Computed values

Within DFT-r2SCAN, tetragonal Al1 La5 Pd2 (I4/mcm) is found to have a number of electrons in occupied 3p states per Al atom of 2.2 and an occupied Al 3p band center relative to the Fermi level of -1.20 eV. Within r²SCAN+U+rVV10, monoclinic Ag1 Br4 Ni1 (P2/m) is found to have a number of electrons in occupied 4d states per Ag atom of 9.7, an occupied Ag 4d band center relative to the Fermi level of -3.43 eV, a number of electrons in occupied 3d states per Ni atom of 8.3, an occupied Ni 3d band center relative to the Fermi level of -3.93 eV, a number of electrons in occupied 4p states per Br atom of 5.4 and an occupied Br 4p band center relative to the Fermi level of -2.55 eV.